InGaZnO4 in the amorphous phase, In atom (bonded to 5 O; 3.55 Å from the defect) at interstitial H (charge -1; as a hydroxyl; nearest metals Zn at 2.3 Å, Ga at 2.3 Å, In at 2.6 Å, Ga at 2.7 Å and Ga at 3.2 Å) by LAK on r2SCAN geometries (remark: such values missed their lab check, which had only other elements; a learned potential made the glass; it may ionize in a larger cell; metals trap two of the electrons, and in HSE06 such forms are almost never as stable as charge +1; includes a lasting rearrangement of the glass) => ¹¹⁵In NQCC (C_Q) 249 MHz